[r2SCAN+rVV10] bare wurtzite ZnO(10-10), ligand transfer O* + WOF4 → O-WOF3* + F*, which hands F to a top Zn atom (originally bonded to 3 O), 1.34 nm² cell: fluorine-zinc distance in the transition-state geometry, for the bond that forms = 2.30 angstrom, tungsten-oxygen distance in the transition-state geometry, for the bond that forms = 1.84 angstrom, r(W-F) at the TS, bond broken = 2.58 angstrom, lower bound on ν‡, the imaginary frequency at the saddle point = 111 cm-1